Simulation summary

Calculations on a (1 0 3)-oriented surface of tetragonal BeAl$_{2}$GeAs$_{4}$ (No. 121) with DFT (r2SCAN) yield a surface energy of 0.99 J/m2.
Calculations on a (1 0 2)-oriented surface of monoclinic Cu$_{5}$O$_{4}$Cl (No. 11) with r2SCAN+U+rVV10 yield a surface energy of 1.00 J/m2.
With r2SCAN+rVV10, we obtain for RbY2AgSe4 (Cmcm) a formation energy of -1.72 eV/atom.
With DFT (r2SCAN), we obtain for a (1 0 0)-oriented surface of orthorhombic YSc$_{2}$Rh (No. 62) (remark: on (100), with the saddle 0.76 eV below the gas) a barrier to splitting gaseous H2O in r2SCAN of 0.00 eV.
Calculations on tetragonal Cu$_{2}$NiAl (No. 99) with DFT (r2SCAN) yield a shear modulus of 54 GPa and a Young's modulus of 147 GPa.
Calculations on the niobium manganese carbide Nb15MnC16 (Im-3m, No. 229) with DFT (r2SCAN) (remark: the magnetic order is undecided) yield a net magnetic moment of 0.00 μB/atom.
Calculations on a Cu interstitial defect (Cu$_{i}$) in orthorhombic In$_{4}$Se$_{5}$S (No. 44) with DFT (r2SCAN) (remark: may include the filling of a band) yield a binding energy of one added Cu atom of 0.33 eV.
With DFT (r2SCAN), we obtain for orthorhombic TaZnGa$_{2}$ (No. 65) a volume of 15.7 Å³/atom.
Calculations on a neutral N-site vacancy (V$_{N}$) in trigonal TiSi$_{2}$N$_{4}$ (No. 164) with r2SCAN with the RPA's correction yield an energy of a vacancy of N with the RPA's correction of 3.04 eV.
Calculations on tetragonal NbNi$_{4}$As$_{2}$ (No. 136) with DFT (r2SCAN) yield a volume of 12.7 Å³/atom.
Calculations on a (0 1 0)-oriented surface of monoclinic Ca$_{2}$VN$_{3}$ (No. 15) with DFT (r2SCAN) yield an adsorption energy of whole NH3 in r2SCAN of -0.80 eV.
With DFT (r2SCAN), we obtain for monoclinic Na$_{2}$ZnGeO$_{4}$ (No. 7) a net magnetic moment of 0.00 μB/atom.
Calculations on orthorhombic Cs$_{2}$MgTe$_{2}$ (No. 72) with hybrid DFT (HSE06) yield a calculated band gap of 3.12 eV.
Calculations on tetragonal Ce$_{2}$Ho$_{3}$Pa$_{3}$O$_{16}$ (No. 115) with hybrid DFT (HSE06) yield a formation energy of -3.79 eV/atom.
Calculations on tetragonal KNaSr$_{2}$Ti$_{2}$Ta$_{2}$N$_{8}$ (No. 99) with DFT (r2SCAN) yield a share of the equilibrium shape on its main form of face of 67 %, an elongation of the equilibrium shape of 1 and a formation energy of a 5 nm particle of -1.195 eV per atom.
Calculations on monoclinic Na$_{2}$ZnNiO$_{4}$ (No. 15) with DFT (r2SCAN) yield a density of 4.87 g/cm³, an energy above competing phases of -20 meV/atom and a cohesive energy of 3.92 eV/atom.
Calculations on Pb7Cr8SnO32 (P1) with DFT (r2SCAN) yield a formation energy of -1.75 eV/atom.
Calculations on hexagonal indium monotelluride (InTe) (No. 194) with r2SCAN+rVV10 yield a density of 5.65 g/cm³, an energy above competing phases of -41 meV/atom and a cohesive energy of 3.01 eV/atom. In the lab, InTe (I4/mcm) shows a density of 6.29 g/cm³ (298 K).
Calculations on tetragonal Ba$_{8}$SiO$_{6}$ (No. 139) with DFT (r2SCAN) yield a formation energy of -2.27 eV/atom.
With DFT (r2SCAN), we obtain for a (1 1 8)-oriented surface of tetragonal TmZrGa$_{4}$ (No. 119) a work function of 3.94 eV.
Calculations on orthorhombic W$_{3}$Ni$_{4}$Pt$_{2}$ (No. 71) with DFT (r2SCAN) yield a volume of 13.2 Å³/atom.
With DFT (r2SCAN), we obtain for a (1 2 0)-oriented surface of orthorhombic GaAlN$_{2}$ (No. 26) a surface energy of 2.17 J/m2.
Calculations on a neutral N-site vacancy (V$_{N}$) in rhombohedral CaGd$_{3}$Tb$_{4}$N$_{8}$ (No. 166) (N-rich) with DFT (r2SCAN) yield a formation energy of 0.41 eV.
Calculations on trigonal Ti$_{2}$TaSn$_{2}$C$_{2}$ (No. 164) with DFT (r2SCAN) yield a net magnetic moment of 0.00 μB/atom.